Simulation summary

We ran HSE12 on orthorhombic FeNi7B4 (Cmm2, #35) and found that its density of states within about 0.4 eV of the Fermi level is 0.201 states/eV per atom, its spin polarisation near the Fermi level is -12.27 % and its largest spin moment on one atom is 3.139 μB.
When tetragonal Ta4Os2NiPdSn4 (I-4, #82) (+3% (001) biaxial strain) is calculated with DFT-HSE06, the lattice constant a is 6.323 Å, the lattice constant c is 11.96 Å, the density is 12.12 g/cm³, the mean distance to the nearest neighbour is 2.633 Å, the shortest distance from Pd to its first shell of neighbours is 2.694 Å and the longest distance from Pd to its first shell of neighbours is 2.742 Å.